DFT results

Compound & Space group & System & Theory & Remark & Classical h⁺ capture barrier (CCD curve crossing, q$_{initial}$ = 0) [eV] & Marcus-theory energy barrier to hole capture, initial charge 0 [eV] \\
\hline
monoclinic HfO2 & P21/c & Sr on Hf's site, net spin 1 μB at charge +1 and 0 μB at charge 0, in a metastable form at charge 0 & HSE06 hybrid DFT & the host also self-traps holes; from an extrapolated curve; such barriers missed their lab check, and real ones can be far lower & 0.06 & 0.08 \\